atomic H adsorbed on Ge(111), with one H on each top Ge atom, coverage 0.80 per nm², reacted: H2 (with H from the surface, unbound) by ωB97M-V//r²SCAN+rVV10 (remark: not checked against measurements; other products may be lower) → reactive adsorption energy from the gas (negative if exothermic) -1.39 eV
GaEt3 adsorbed on hydroxylated bixbyite In2O3(111), with 3.4 bridging OH per nm², coverage 0.56 per nm², reacted: split into GaC4H10 (on O) and C2H5 (on O), 1 Ga-C bond opened by RPBE-D3//r²SCAN+rVV10 (remark: not checked against measurements; electrons probably enter the slab's conduction band, so it's sensitive to the cell and method; other products may be lower) → reactive adsorption energy from the gas (negative if exothermic) -1.58 eV
MoF6 adsorbed on bare rutile-phase SnO2(110), coverage 0.78 per nm², reacted: split into MoF5 (on O and Sn) and F (on Sn), 1 Mo-F bond opened by rev-vdW-DF2//r²SCAN+rVV10 (remark: not checked against measurements; depends on the slab's thickness; other products may be lower) → reactive adsorption energy from the gas (negative if exothermic) -1.85 eV
atomic H adsorbed on GaN(0001), with H on three in four of the top Ga atoms, coverage 0.95 per nm², reacted: H2 (with H from the surface, unbound) by ωB97M-V//r²SCAN+rVV10 (remark: not checked against measurements; the slab has an unscreened polarization field; other products may be lower) → reactive adsorption energy from the gas (negative if exothermic) -1.23 eV
AlCl3 on unpassivated AlN(10-10), coverage 1.08 per nm², reacted: split into AlCl2 (on Al and N) and Cl (on Al), 1 Al-Cl bond opened by r²SCAN+rVV10 (remark: not checked against measurements; counts from the monomer, though the vapour can be largely dimers; other products may be lower) → reactive adsorption energy from the gas (negative if exothermic) -4.37 eV
WCl5 on an otherwise clean W(110) surface, coverage 0.88 per nm², reacted: split into WCl3 (on W) and 2 × Cl (on W), 2 W-Cl bonds opened by vdW-DF2 (remark: the same calculation in r2SCAN+rVV10 missed its lab check; other products may be lower) → reactive adsorption energy from the gas (negative if exothermic) -4.95 eV
XeF2 adsorbed on Ru(0001)-(2×2)-O with 0.25 ML O in hcp hollows, coverage 0.99 per nm², reacted: split into Xe (on Ru) and 2 × F (on Ru), 2 Xe-F bonds opened by r²SCAN+rVV10 (remark: not checked against measurements) → reactive adsorption energy from the gas (negative if exothermic) -5.49 eV
Si2Cl6/hydroxylated m-HfO2(-111), OH density 2.3 nm⁻² terminal and 2.3 nm⁻² bridging, coverage 0.76 per nm², reacted: split into Si2Cl5 (on Hf and O) and Cl (on Hf), 1 Si-Cl bond opened by rev-vdW-DF2//r²SCAN+rVV10 (remark: not checked against measurements; other products may be lower) → reactive adsorption energy from the gas (negative if exothermic) -2.38 eV
CO adsorbed on non-crystalline SiO2 after drying, with strained, exposed Si atoms and 1.4 free OH per square nanometre, coverage 0.69 per nm², reacted: its C on 1 O and 1 Si, inserted into a surface bond, and in the surface 1 Si-O bond opened by r²SCAN+rVV10 (remark: this method missed its lab check; one small patch, and a learned potential made the glass; the surface is metastable, as it has a lower form; other products may be lower) → reactive adsorption energy from the gas (negative if exothermic) -0.68 eV
SiF2 on β-Si3N4(0001) with surface coverages of 6.0 NH2/nm² and 6.0 NH/nm², coverage 0.67 per nm², reacted: SiNH2F2 (with NH2 from the surface, on Si) by rev-vdW-DF2//r²SCAN+rVV10 (remark: not checked against measurements; other products may be lower) → reactive adsorption energy from the gas (negative if exothermic) -1.59 eV
XeF2 on an otherwise clean Rh(111) surface, coverage 1.01 per nm², reacted: split into Xe (on Rh) and 2 × F (on Rh), 2 Xe-F bonds opened by vdW-DF2 (remark: the same calculation in r2SCAN+rVV10 missed its lab check) → reactive adsorption energy from the gas (negative if exothermic) -3.99 eV
EtSH adsorbed on bare wurtzite ZnO(10-10), coverage 0.75 per nm², reacted: split into C2H5S (on Zn) and H (on O), 1 S-H bond opened by RPBE-D3//r²SCAN+rVV10 (remark: not checked against measurements; other products may be lower) → reactive adsorption energy from the gas (negative if exothermic) -1.76 eV
hydroxylated β-Ga2O3(010) (5.8 terminal + 5.8 bridging OH per nm²) with adsorbed WF6, coverage 0.73 per nm², reacted: WOF6 (with O from the surface, on Ga) by ωB97M-V//r²SCAN+rVV10 (remark: not checked against measurements; other products may be lower) → reactive adsorption energy from the gas (negative if exothermic) -1.79 eV
H2S on clean monoclinic ZrO2(-111), coverage 0.75 per nm², reacted: split into SH (on Zr) and H (on O), 1 S-H bond opened by RPBE-D3//r²SCAN+rVV10 (remark: not checked against measurements; other products may be lower) → reactive adsorption energy from the gas (negative if exothermic) -1.15 eV
SiH2I2 adsorbed at the bare (0001) face of α-Al2O3, coverage 0.73 per nm², reacted: split into SiH (on O), H (on Al) and 2 × I (on Al), 1 Si-H and 2 I-Si bonds opened by HSE06-D3//r²SCAN+rVV10 (remark: not checked against measurements; other products may be lower) → reactive adsorption energy from the gas (negative if exothermic) -5.58 eV
F2 adsorbed on clean cubic TaN(100) (distorted), coverage 0.65 per nm², reacted: split into 2 × F (on Ta), 1 F-F bond opened by r²SCAN+rVV10 (remark: this method missed its lab check; the thin slab distorts; the surface is metastable, as it has a lower form) → reactive adsorption energy from the gas (negative if exothermic) -10.01 eV
SiHMe3 adsorbed on Ir(111), with a quarter layer of O in fcc hollows (2×2), coverage 0.98 per nm², reacted: split into SiC3H9 (on O) and H (on O), 1 Si-H bond opened by rev-vdW-DF2 (remark: not checked against measurements; other products may be lower) → reactive adsorption energy from the gas (negative if exothermic) -2.22 eV
Zr(NMe2)4 adsorbed on hydroxylated anatase TiO2(001), with 4.7 terminal OH per nm², coverage 0.78 per nm², reacted: ZrC8H26N4 (with H2 from the surface, on O) by RPBE-D3//r²SCAN+rVV10 (remark: not checked against measurements; the real surface's reconstruction is left out; other products may be lower) → reactive adsorption energy from the gas (negative if exothermic) -3.57 eV
GeH4 adsorbed on bare Si(100), with buckled dimers (p(2×2)), coverage 0.85 per nm², reacted: split into GeH3 (on Si) and H (on Si), 1 Ge-H bond opened by rev-vdW-DF2//r²SCAN+rVV10 (remark: the same calculation in r2SCAN+rVV10 missed its lab check; other products may be lower) → reactive adsorption energy from the gas (negative if exothermic) -1.91 eV
O3 adsorbed on bare TiSi2(001), Strukturbericht type C54, coverage 0.64 per nm², reacted: split into 3 × O (on Si and Ti), 2 O-O bonds opened by optB88-vdW (remark: not checked against measurements; may include a relaxation of the slab itself; the thin slab distorts; the surface is metastable, as it has a lower form) → reactive adsorption energy from the gas (negative if exothermic) -14.41 eV
TiN(111) with 1 ML O on the next N sites, H on 1/3 of the O, and adsorbed OH, coverage 1.08 per nm², reacted: split into O (on Ti) and OH2 (with OH from the surface, unbound), 1 O-H bond opened by RPBE (remark: not checked against measurements; an idealized termination; other products may be lower) → reactive adsorption energy from the gas (negative if exothermic) -3.50 eV
SnH4 on an otherwise clean Cu(111) surface, coverage 1.14 per nm², reacted: split into SnH2 (on Cu) and 2 × H (on Cu), 2 Sn-H bonds opened by r²SCAN+rVV10 (remark: this method missed its lab check) → reactive adsorption energy from the gas (negative if exothermic) -1.96 eV
AlEt3 adsorbed on bare CoSi2(111), ending in a Si-Co-Si trilayer, coverage 0.91 per nm², reacted: split into AlC2H5 (on Co and Si) and 2 × C2H5 (on Si), 2 Al-C bonds opened by r²SCAN+rVV10 (remark: not checked against measurements; counts from the monomer, though the vapour can be largely dimers; other products may be lower) → reactive adsorption energy from the gas (negative if exothermic) -3.79 eV
SiH3 on unpassivated RuAl(110), coverage 1.00 per nm², reacted: split into SiH (on Ru) and 2 × H (on Ru), 2 Si-H bonds opened by vdW-DF2 (remark: the same calculation in r2SCAN+rVV10 missed its lab check; other products may be lower) → reactive adsorption energy from the gas (negative if exothermic) -3.15 eV
Al(CH3)3 adsorbed on the bare Ni(100) surface, coverage 1.04 per nm², reacted: split into AlCH3 (on Ni) and 2 × CH3 (on Ni), 2 Al-C bonds opened by rev-vdW-DF2 (remark: the same calculation in r2SCAN+rVV10 missed its lab check; counts from the monomer, though the vapour can be largely dimers; other products may be lower) → reactive adsorption energy from the gas (negative if exothermic) -2.28 eV
O2 on an otherwise clean Ta(110) surface, coverage 0.81 per nm², reacted: split into 2 × O (on Ta), 1 O-O bond opened by r²SCAN+rVV10 (remark: this method missed its lab check) → reactive adsorption energy from the gas (negative if exothermic) -10.84 eV
SiH4 on an otherwise clean Nb(110) surface, coverage 0.81 per nm², reacted: split into SiH (on Nb) and 3 × H (on Nb), 3 Si-H bonds opened by vdW-DF2 (remark: the same calculation in r2SCAN+rVV10 missed its lab check) → reactive adsorption energy from the gas (negative if exothermic) -2.51 eV
H2S adsorbed at the bare (001) face of β-Mo2N, coverage 0.69 per nm², reacted: split into S (on Mo) and 2 × H (on Mo), 2 S-H bonds opened by rev-vdW-DF2 (remark: the same calculation in r2SCAN+rVV10 missed its lab check; the surface is metastable, as it has a lower form; other products may be lower) → reactive adsorption energy from the gas (negative if exothermic) -3.73 eV
SiH2 adsorbed on the hydrogen-terminated Si0.5Ge0.5(100) surface with a (2×1) dimer reconstruction and a single H on each dimer atom, coverage 0.82 per nm², reacted: its Si on 1 Ge and 1 Si, inserted into a surface bond, and in the surface 1 Ge-Si bond opened by HSE06-D3//r²SCAN+rVV10 (remark: not checked against measurements; one random arrangement of the alloy) → reactive adsorption energy from the gas (negative if exothermic) -3.32 eV
trisilylamine adsorbed on bare NiSi(010), in the setting Pnma, whose b is the shortest axis, coverage 0.89 per nm², reacted: split into Si3NH7 (on Ni and Si), H (on Si) and H (on Ni), 2 Si-H bonds opened by r²SCAN+rVV10 (remark: not checked against measurements; the thin slab distorts; the surface is metastable, as it has a lower form; other products may be lower) → reactive adsorption energy from the gas (negative if exothermic) -2.82 eV